Computed values

orthorhombic TaCr4NbC6 (space group Pmmm, orthorhombic)
functional: DFT (PBEsol)
mean bond length at the Cr site for 6-fold coordination: 2.083 Å